Computed values

crystal & space group & case & functional & result \\
\hline
(10-11)-oriented Cu$_3$Si$_2$ surface & R-3m, #166 & 9.3 Å film & DFT-r2SCAN & work function 4.6 eV \\
LuPd$_2$Si$_2$ & I4/mmm, #139 & substitutional copper impurity at the palladium site, 1 in 10 & rev-vdW-DF2 & density of states within about 0.4 eV of the Fermi energy 0.457 states/eV per atom \\